DFT results

crystal & symmetry & case & method & remark & result \\
\hline
monoclinic HfO2 & P21/c & As on Hf's site, net spin 0 μB at charge -3 and 1 μB at charge -4 & DD-r2SCAN & one charge is never the lowest (negative U); the same atoms are lower as another defect; a lower electronic state was found; it has rearranged away from the named sites; such values missed their lab check & structural relaxation energy of the q = -3 state from the atomic positions of the q = -4 state 3.01 eV \\
O vacancy with added F near the amorphous HfO$_2$/amorphous In$_3$GaZn$_2$O$_8$ interface & - & 0.5 angstroms inside the In$_3$GaZn$_2$O$_8$ (amorphous) from interface 2 & hybrid DFT (HSE06) & one site in one model; not checked against measurements & dissociation energy for release of a free F atom, defect charge q = +1 in both initial and final states 5.96 eV \\
perovskite-phase SrHfO$_3$ with Al occupying 1 of the Hf sites and F occupying 1 of the O sites in 8 formula units & - & lowest-energy configuration found, zero stress, space group P1, pseudocubic axes with a ≤ b ≤ c & DFT (PBEsol) & not checked against measurements & lattice constant a 4.037 Å; b 4.040 Å; cell length c 4.055 Å; formula unit volume V$_{fu}$ 66.12 Å^3; average bond angle at anions shared by neighboring octahedra 158.5 degrees; max(abs(α − 90°), abs(β − 90°), abs(γ − 90°)) 0.1 degrees \\
Pt5GaP & P4/mmm & r2SCAN structure & LAK + Boltzmann transport with a constant mean free path & the same calculation in r2SCAN missed its lab check; the lattice has imaginary phonons at 295 K in one or more functionals; a component's sign depends on the scattering that is assumed & ordinary R$_H$ (B ∥ a, B → 0, 295 K) -3.20 ×10⁻¹⁰ m³/C; normal Hall coefficient at 295 K in a weak magnetic field parallel to c (negative for n-type conduction) 23.5 ×10⁻¹⁰ m³/C; direction-averaged ordinary low-field Hall coefficient R$_H$ at 295 K (negative for electrons) 5.69 ×10⁻¹⁰ m³/C \\
amorphous SiO$_2$ with 4.1 OH/nm² & - & reaction O-H* + Hf(MeCp)2Me(OMe) → O-Hf(MeCp)2Me* + MeOH (Hf(MeCp)2Me(OMe) = methoxo(methyl)bis(methylcyclopentadienyl)hafnium) at a full inhibitor layer of butylphosphonic acid (bound by BuPO3H2 + OH* → PC4H10O3* + H2O; 3.4 per nm²), 1.45 nm² slab cell, gas phase at 10 Pa & transition-state theory on r2SCAN+rVV10 & not checked against measurements; a higher saddle may lie on the way; a spectator ligand has slipped on or left its metal; an unconfirmed saddle; one patch of a glass that a learned potential made; the separated products may be too high; the slab has a lower form; with estimated vibrations & lg(r$_{net}$ / s⁻¹) per site, competing pathways excluded, T = 150 °C -34.4; lg(r$_{net}$ / s⁻¹) per site, competing pathways excluded, T = 250 °C -28.7; lg(r$_{net}$ / s⁻¹) per site, competing pathways excluded, T = 350 °C -24.9 \\
near-surface O out-diffusion in Rh(111) & - & O_sub → O_ads at 1.8 atoms nm⁻², minimum-energy sites, subsurface site taken within the first 2.15 Å & rev-vdW-DF2 & - & energy barrier for the entire pathway, neglecting zero-point vibrational energy 0.47 eV; shift in activation energy due to zero-point vibrations -0.04 eV; attempt frequency at 300 °C 9.8e+12 s⁻¹ \\
beta-silicon nitride & - & Mg atom occupying a Si lattice site adjacent to a N vacancy defect (Mg$_\text{Si}$–v$_\text{N}$), charge 0, spin 1/2, on the N site with 3 Si at a mean 1.73 Å, about Cs symmetry, nucleus: N with 3 Si at 1.69 to 1.76 Å, 3.76 Å from the atom with the most spin, mean of 2 alike & DD-PBE0 on HSE06 geometries & this charge is never the stable one & ¹⁴N isotropic hyperfine coupling constant 5.91 MHz; axial part b of the ¹⁴N hyperfine interaction (A∥ = a$_{iso}$ + 2b) 1.70 MHz; ¹⁴N NQCC -2.23 MHz; site spin magnetisation (Voronoi-cell integration) 0.032 electrons \\
SiGe (F-43m) with Pb on 3.12% of the Ge sites (7.3×10²⁰ cm⁻³) & - & ordered alloy, periodic array of neutral dopants, at the undoped r2SCAN lattice, no spin-orbit coupling & LAK on r2SCAN geometries & not checked against measurements & VBM energy of the doped crystal relative to the pristine VBM, after alignment at the host cores 0.054 eV; unfolded spectral weight of the valence band maximum 97 %; Pb character at the top of the valence band 3.8 %; CBM shift upon doping, with host-core alignment -0.001 eV; unfolded spectral weight of the conduction band minimum 98 %; fraction of the conduction band edge state on lead 2.2 % \\
amorphous Al$_2$O$_3$ with 7.2 OH/nm² & - & reaction O-H* + AlMe2(OiPr) → O-AlMe(OiPr)* + CH4 (AlMe2(OiPr) = isopropoxodimethylaluminium) at a full inhibitor layer of (dimethylamino)trimethylsilane (bound by SiMe3(NMe2) + H* → SiC3H9* + C2H7N; 2.7 per nm²), less one molecule per cell,, 1.11 nm² slab cell, gas phase at 10 Pa & transition-state theory on HSE06-D3(BJ)//r2SCAN+rVV10 & not checked against measurements; one patch of a glass that a learned potential made; the slab has a lower form; with estimated vibrations & log10(k/s⁻¹) from the adsorbed state at 250 °C 7.1 \\
hydroxylated monoclinic ZrO$_2$ (-111) facet with 4.5 μ-OH groups per nm² & - & surface Zr atom (bonded to 6 O, and to N of the adsorbate; 1.5 Å below the adsorbate-free surface's top heavy atom; one of 2 alike) beside the adsorbed product of the step O-H* + Hf(NEtMe)4 → O-Hf(NEtMe)3* + HNEtMe, coverage 0.75 × 10¹⁴ cm⁻² & HSE06 ΔSCF on r2SCAN+rVV10 geometries & its lab check passed, but had no case like this; the product may have lower forms; less sure for a transition metal in a compound & Zr 3d5/2 core-level shift with respect to the substrate line 0.00 eV \\
monoclinic arsenic telluride & - & Y atom occupying an As lattice site (Y$_\text{As}$), Wyckoff position 4i, 3-fold coordinated by Te, average bond length 2.67 Å & DD-RSH-CAM & - & nearest-neighbour Y–Te distance, charge state 0 3.04 Å; distance of the Y atom from the lattice site, charge 0 0.83 Å \\
cubic cobalt monosilicide (CoSi) & P2$_1$3, cubic & Mg atom occupying a Si lattice site (Mg$_\text{Si}$) & PBEsol + defect scattering theory & not checked against measurements; only the initial slope, as a whole at.% may add far less; may not be converged with the cell's size & dilute-limit defect resistivity per at.% 233 μΩ cm per at.% \\
N-doped Ru(10-10) (one substitutional dopant, site 4.6 Å below the surface) & - & nitrogen relaxes away from the ideal site & rev-vdW-DF2 & this method missed its lab check on pure metals & ΔE for host + NH$_3$(g) → host with N in place of one Ru + 3/2 H$_2$(g) + Ru(s) 4.04 eV \\
hexagonal palladium silicide (Pd$_2$Si) & P-62m, hexagonal & exactly stoichiometric & r2SCAN + transition-state theory with r2SCAN vibrations & this method missed its lab check on diffusion in compounds; a lower path may exist; may depend on the cell's size; the crystal distorts easily, so it may depend on the cell & Arrhenius activation energy of the basal-plane mass-transport diffusion coefficient of complete formula units (not a tracer coefficient) at 300 °C 3.07 eV; basal-plane activation volume for net diffusive transport of whole formula units (not tracer diffusion) 1.51 atomic volumes \\
tetragonal copper dialuminide (CuAl$_2$) & I4/mcm, tetragonal & Ti–Ti solute pair (both atoms on Al lattice sites), θ phase structure, 96-site supercell, 2.72 Å apart, on lattice sites 2.69 Å apart, sharing no host neighbours & PBEsol on rescaled r2SCAN geometries & not checked against measurements; may not be converged with the k-mesh & binding energy (positive for attraction) -0.017 eV \\
Be-Hf co-doped wurtzite AlN with 8.33% Be and 8.33% Hf on the cation sites & - & fully relaxed Al$_{40}$Be$_4$Hf$_4$N$_{48}$ supercell, one special quasi-random structure & DFT (PBEsol) & the same calculation in r2SCAN+rVV10 missed its lab check & k$_t$^2 11.6 % \\